Computed values

| compound | space group | case | method | remark | result | experiment |
|---|---|---|---|---|---|---|
| BeCu2GeSe4 | I-42m | (102) surface plane | r2SCAN meta-GGA | - | surface energy γ 0.47 J/m2 | - |
| BCsKRbS5Sn | P-1 | - | r²SCAN+rVV10 | - | ρ_calc 3.17 g/cc; formation energy with respect to competing phases 15 meV per atom; cohesive energy 3.85 eV per atom | - |
| intermetallic TiMnCo | Cmcm | (100) surface plane | r2SCAN meta-GGA | - | surface energy γ 2.29 J/m2 | - |
| chromium rhodium oxide (CrRhO3) | R-3 | - | r²SCANh | - | average volume per atom 10.1 A^3/atom | - |
| CuF3SSr2 | P4/nmm | - | r2SCAN meta-GGA | - | heat of formation -3.13 eV per atom | - |
| barium tin sulfide (Ba2SnS4) | Pnma | - | HSE06 hybrid DFT | - | theoretical band gap 3.17 eV | - |
| AlGa4La2LuO12 | Ibca | - | r2SCAN meta-GGA | - | average volume per atom 12.0 A^3/atom | - |
| cerium copper zirconium oxide (Ce16Cu2Zr3O40) | I4/m | - | r2SCAN meta-GGA | - | bulk modulus B_0 195 GPa | - |
| GeHg4Mg11Te16 | C222 | - | HSEsol | - | theoretical E_g (with SOC) 0.68 eV; ρ_calc 4.93 g/cc; formation energy with respect to competing phases 37 meV per atom | - |
| C40 tungsten disilicide | - | NM calculation | r2SCAN meta-GGA | - | ρ_calc 9.96 g/cc; cohesive energy 6.01 eV per atom | WSi2 (CrSi2 type (C40), P6222): density = 10.12 g/cm³ (X-ray density) |
| CdF4HgO3S | P2_1 | (001) surface plane | r²SCAN+rVV10 | - | semi-local DFT ionization potential (IP) 8.28 eV; semilocal EA 6.83 eV | - |
| Cs2HgRu(CN)6 | Fm-3m | - | HSE06 hybrid DFT | - | theoretical band gap 5.46 eV | - |
| La2Os3Rh | P63/mmc | (0001) surface, slab: large | RPBE | - | DFT-RPBE adsorption energy E_ads of N -0.44 eV; DFT-RPBE adsorption energy E_ads of O -0.72 eV; nitrogen adsorption energy minus oxygen adsorption energy calculated with the RPBE functional 0.29 eV | - |
| SrTi2O5 | Pbam | - | r2SCAN meta-GGA | - | bulk modulus B_0 144 GPa | - |
| W3Ni2Ir3 | Amm2 | - | r2SCAN meta-GGA | - | average volume per atom 13.9 A^3/atom | - |
| silver mercury tin sulfide (Ag2HgSnS4) | I-4 | (103) surface plane | r²SCAN+rVV10 | - | surface energy γ 0.53 J/m2 | - |
| intermetallic Hf2NbOs4Ga | P4/mmm | - | r2SCAN meta-GGA | - | average volume per atom 16.0 A^3/atom | - |
| beryllium tungstate | P3_121 | (11-24) surface plane | r2SCAN meta-GGA | perhaps lowered by a distortion | surface energy γ 0.55 J/m2 | - |
| Ge3Se5 | P-3m1 | (11-22) surface plane | GGA-PBEsol | - | surface energy γ 0.32 J/m2 | - |
| hafnium cobalt antimonide (Hf9Co6Sb10) | P-4 | - | HSE06 hybrid DFT | - | theoretical band gap 0.38 eV | - |
| thallium lutetium selenide (TlLuSe2) | R-3m | - | HSE06+D3 | - | magnetic moment 0.00 μB/atom | - |
| MnP-type platinum monogermanide | - | (011) surface plane, slab: large | RPBE | - | RPBE E_ad(CO) -0.38 eV | - |
| intermetallic LaPt3Au2 | R3m | - | DFT-LDA | - | theoretical band gap 0.00 eV | - |
| Au3Ti10N9 | P4mm | - | r2SCAN meta-GGA | - | average volume per atom 11.2 A^3/atom | - |
| yttrium copper scandium sulfide (YCu2ScS4) | P2/m | - | r2SCAN meta-GGA | - | modulus of rigidity 39 GPa; tensile modulus 100 GPa | - |
| gold titanium ruthenium oxide (AuTiRuO6) | P2/m | - | r2SCAN meta-GGA | the magnetic order is undecided | max. atomic moment 0.82 μB; saturation magnetization 0.00 T; absolute spin polarisation at the Fermi level 0.00 %; energy of the lowest non-ferromagnetic order relative to the ferromagnetic state -3 meV per magnetic atom | - |
| scandium molybdenum oxide (ScMoO2) | C2/c | - | r²SCAN+U | - | heat of formation -2.59 eV per atom | - |
| GdGe26NSi26 | R3m | - | r2SCAN meta-GGA | - | average volume per atom 21.1 A^3/atom | - |
| magnesium beryllium telluride (MgBe2Te3) | Cmc2_1 | start: r²SCAN, carriers: holes | G0W0 from r²SCAN, with spin-orbit coupling where it matters, at 300 K | - | valence-band density of states mass from G₀W₀ 0.56 m₀ | - |
| intermetallic WIr | P4/mmm | - | r2SCAN meta-GGA | - | bulk modulus B_0 363 GPa | - |
| CaFe2O4-type magnesium aluminate | - | - | r²SCAN+U, scaled to measurement | - | Mn²⁺ emission energy (r2SCAN+U) 1.98 eV | - |
| As22SbSi24TeV24 | P4mm | - | r2SCAN meta-GGA | - | ρ_calc 6.06 g/cc; formation energy with respect to competing phases 37 meV per atom; cohesive energy 4.48 eV per atom; electronic DOS g(E_F) 0.17 per eV per atom | - |